Simulation summary

[r2SCAN ΔSCF on r2SCAN+rVV10 geometries] clean Cu(100), surface Cu atom (bonded to 8 Cu, and to 2 C of the adsorbate; 0.1 Å above the adsorbate-free surface's top heavy atom) beside intact adsorbed acetylacetone (enol), adsorbate coverage of 0.99 per nm² (remark: its lab check passed, but had no case like this): Cu 2p3/2 core-level binding energy relative to E_F (calibrated against one experimental peak) = 932.69 eV, Cu 2p3/2 binding energy shift relative to the substrate peak = -0.11 eV, initial-state component of the Cu 2p3/2 binding energy shift with respect to the substrate line = -0.23 eV, final-state (screening) contribution to the Cu 2p3/2 binding energy shift from the substrate line = 0.12 eV